Calculated properties

We ran r²SCAN on Zn2Au2Sr3P4 (P-3m1) and found that its D(EF) with spin-orbit interaction is 0.05 per eV per atom. We ran r²SCAN on Ir6Ru2Fe (C2/m) and found that its D(EF) with spin-orbit interaction is 0.92 per eV per atom and its SOC-corrected cohesive energy is 6.16 eV per atom. When Rb2Cr2TiTe6 (C2/m) is calculated with r2SCAN+rVV10, the D(EF) with spin-orbit interaction is 0.20 per eV per atom. We ran r²SCAN on AuAgMg2 (P4/mmm) and found that its D(EF) with spin-orbit interaction is 0.28 per eV per atom. When Ga2Au3Mg3 (C2/m) is calculated with r²SCAN, the D(EF) with spin-orbit interaction is 0.31 per eV per atom. We ran r²SCAN on Zn2Au3Ca2 (C2/m) and found that its D(EF) with spin-orbit interaction is 0.46 per eV per atom. We ran r2SCAN+rVV10 on KAgPuTeSe2 (P21/m) and found that its D(EF) with spin-orbit interaction is 0.51 per eV per atom. We ran r²SCAN on IrSr2Si (Amm2) and found that its D(EF) with spin-orbit interaction is 0.46 per eV per atom.